DFT results

the gas-phase dissociative ionization e⁻ + W(NtBu)2 → W(NtBu)⁺ + NtBu + 2 e⁻
functional: B2GP-PLYP-D3(BJ)//ωB97X-D3(BJ)
remark: not checked against measurements
thermochemical onset at 0 K: 12.32 eV

hydroxylated β-Ga2O3(010) with 5.8 terminal and 5.8 bridging OH/nm², reaction O-H* + Si2Cl6 → O-Si(SiCl3)Cl2* + HCl (first ligand exchange; SiCl3 = trichlorosilyl), in-plane supercell area 1.37 nm²
functional: rev-vdW-DF2//r2SCAN+rVV10
remark: not checked against measurements
pre-reaction adsorption energy, negative when bound: -0.62 eV
reaction energy from separated reactants to separated products: -0.64 eV
reaction energy to the adsorbed product state, referenced to the separated reactants, before desorption: -0.95 eV
ΔE_des of the gaseous product: 0.32 eV

isolated neutral Si–Cd atom pair, lowest-energy spin-unrestricted solution found
functional: scalar-relativistic r2SCAN
excess of α over β electrons at an interatomic distance of 1.1 Å: 2
excess of α over β electrons at an interatomic distance of 1.2 Å: 2
excess of α over β electrons at an interatomic distance of 1.3 Å: 2
excess of α over β electrons at an interatomic distance of 1.4 Å: 2
excess of α over β electrons at an interatomic distance of 1.5 Å: 2
excess of α over β electrons at an interatomic distance of 1.6 Å: 2

β-trisilicon tetranitride, Ga incorporated on the Si sublattice, total magnetization (μB): 1 for q = 0, 0 for q = -1
functional: HSE06
charge-state transition level (0/−1) referenced to the VBM: 0.64 eV
charge-state transition level (0/−1) under the CBM: 5.13 eV

amorphous SiO2 with 4.1 OH per nm², C atom (in C4H12NSi; bonded to N and 3 C) of the adsorbed product of the step O-H* + SiH2(NHtBu)2 → O-SiH2(NHtBu)* + tBuNH2, coverage 0.69 per nm²
functional: r2SCAN ΔSCF on r2SCAN+rVV10 geometries
remark: not checked against measurements; one small patch, and a learned potential made the glass; the surface is metastable, as it has a lower form; the product may have lower forms
core-level C 1s binding-energy shift (relative to C bonded to N and 3 C in gaseous SiH2(NHtBu)2): 0.20 eV
initial-state part of the C 1s shift (relative to C bonded to N and 3 C in gaseous SiH2(NHtBu)2): 0.76 eV
final-state (screening) part of the C 1s shift (relative to C bonded to N and 3 C in gaseous SiH2(NHtBu)2): -0.56 eV

4H-carborundum, P incorporated on the C sublattice neighboring F incorporated on the C sublattice, 4H, q = +2, C site (4 × Si at 1.89 Å)
functional: r2SCAN
remark: such values missed their lab check
initial-state contribution to the C 1s XPS binding-energy shift from the pristine crystal, averaged over 2 atoms 2.5 Å from the defect centre: 0.85 eV
ΔE_B(C 1s) w.r.t. perfect bulk (initial-state approx., 1 atom, 3.1 Å from defect center): 0.73 eV
initial-state contribution to the C 1s XPS binding-energy shift from the pristine crystal, averaged over 2 atoms 3.4 Å from the defect centre: 1.19 eV
ΔE_B(C 1s) w.r.t. perfect bulk (initial-state approx., 1 atom, 3.8 Å from defect center): 0.73 eV
ΔE_B(C 1s) w.r.t. perfect bulk (initial-state approx., 1 atom, 3.9 Å from defect center): 0.69 eV
ΔE_B(C 1s) w.r.t. perfect bulk (initial-state approx., 1 atom, 4.4 Å from defect center): 1.03 eV

the gas-phase dissociative ionization e⁻ + InCl(OEt) → In(OEt) + Cl⁺ + 2 e⁻
functional: r2SCAN-D4//ωB97X-D3(BJ)
remark: not checked against measurements
thermochemical onset at 0 K: 15.29 eV

bare (0001) face of ruthenium, reaction Hf(OtBu)4 → C16H35HfO4* + H* (by C-H scission; Hf(OtBu)4 = tetrakis(tert-butoxo)hafnium) at a full inhibitor layer of butanethiol (bound by BuSH → C4H9S* + ½ H2; 5.7 per nm²), in-plane cell area 1.57 nm²
functional: rev-vdW-DF2//r2SCAN+rVV10
remark: not checked against measurements; from a constrained structure, not a true saddle; the inhibitors move aside, over an unknown barrier
TS energy relative to separated reactants: 4.54 eV
reaction barrier from the adsorbed state: 5.19 eV
shift of the transition-state energy by the inhibitor, inhibited less uninhibited surface, each at its best site: 6.08 eV

the gas-phase dissociation CBrI2⁺ → CI2⁺ + Br
functional: ωB97M-V//ωB97X-D3(BJ)
remark: not checked against measurements
dissociation energy at 0 K: 3.04 eV

planar-constrained hexagonal h-AlN with 33.3% of the cations replaced by Lu, zero external stress, random alloy modelled by one Al32Lu16N48 SQS
functional: r2SCAN+rVV10
average volume per cation: 23.32 Å^3
ratio of the c to the a lattice parameter: 1.277

amorphous indium zinc oxide with an atomic In:Zn ratio of 1:1, H atom (neighbours Zn at 1.69 Å (which has 3 O), Zn at 1.84 Å (4 O), In at 2.20 Å (5 O); nearest O at 2.67 and 2.69 Å) at interstitial H (charge -1; as H on metal; nearest metals Zn at 1.7 Å, Zn at 1.8 Å, In at 2.2 Å, Zn at 3.3 Å and Zn at 3.3 Å)
functional: r2SCAN
remark: such values missed their lab check, which had only other elements; a learned potential made the glass; usually not the lowest form at this charge; includes a lasting rearrangement of the glass
²H C_Q: 0.048 MHz
η (EFG): 0.58

near-interface Ga dangling bond backed by three As, HfO2 on GaAs(110), 1.0 Å into the GaAs from interface 1, the upper (110) face of GaAs against HfO2, total charge 0, reaction: Ga• + H2 → Ga-H + H
functional: HSE06 + transition-state theory with a kT/h prefactor
remark: one path at one site in one model; the H2 is bound to the site; the released atom ends up bonded, not free; an end point may not be fully relaxed; not checked against measurements
lg(k_f/s⁻¹), ZPE-corrected, at 125 °C: 5.0
lg(k_f/s⁻¹), ZPE-corrected, at 400 °C: 8.4